Calculated properties

[DD-RSH-CAM] KNaNb₂O₆ in P4mm, periodic 2/2 multilayer: median of the optical transition energies = 8.829 eV
[GGA-PBEsol] OsMnSn₄ in I422: E_form = -0.03 eV/atom
[GGA-PBEsol] Sr₂H₂O₂ClBr in P3m1: Debye temperature from elastic constants = 260.4 K
[GGA-PBEsol] ZnCoPd₆ in P6̄m2, periodic 1/1 multilayer: E_form = -0.11 eV/atom
[GGA-PBEsol] MgZnS₂ in P3m1, periodic 3/3 multilayer: mean atomic volume = 20.8 Å³/atom
[GGA-PBEsol] Cr3Au in Pm-3n: density ρ = 11.60 g/cm^3, nearest-neighbor distance averaged over all atoms = 2.398 Å, unit cell dimension a = 4.659 Å, average distance from Cr to its 14 nearest neighbors = 2.707 Å
[HSE] Hf₂TaNbCr₈ in P4̄m2, periodic 2/2 multilayer: computed bandgap = 0.00 eV
[HSE] LaSc3As2P2 in Cmm2, 2 + 2 superlattice: DOS within ~0.4 eV of EF = 0.077 states/eV per atom
[HSE] TiTe in P6̄m2: computed bandgap = 0.00 eV
[HSE] La2Y2GePTe2 in Cmmm, 1 + 1 superlattice: DOS within ~0.4 eV of EF = 0.226 states/eV per atom
[PET-OMat-S (machine-learned potential)] Zr₄CoIr in I422: Voigt–Reuss–Hill shear modulus = 22.06 GPa, isotropic Young's modulus in the Voigt–Reuss–Hill (VRH) scheme = 62.68 GPa, C11 = 166.4 GPa, C12 = 140.4 GPa, C13 = 100.1 GPa, C33 = 173.7 GPa
[r²SCAN] CdHgS₂ in P4/mmm, periodic 1/1 multilayer: DOS within ~0.4 eV of EF = 0.219 states/eV per atom
[N12] MgZnPN₃ in Cm, periodic 2/2 multilayer: conduction-band effective mass = 0.41 mₑ
[PET-OMat-S (machine-learned potential)] Cs₂MoI₃Br₃ in P3m1, periodic 1/1 multilayer: Voigt–Reuss–Hill shear modulus = 2.25 GPa, isotropic Young's modulus in the Voigt–Reuss–Hill (VRH) scheme = 6.01 GPa, frequency of the highest optical mode at Γ in the computed cell = 204.4 cm^-1, Poisson's ratio from the Hill-averaged bulk and shear moduli = 0.337, longitudinal wave velocity of the polycrystalline aggregate = 1.473 km s⁻¹, vt (polycrystal) = 0.731 km s⁻¹
[r2SCAN+rVV10] FePtAuCu in I4̄m2 (remark: doubtful: it includes the strain energy of another functional's geometry): E_form = -0.12 eV/atom
[TPSS] VFeNiPt in P4/mmm, periodic 1/1 multilayer (remark: doubtful): magnetization M = 0.21 μ_B/atom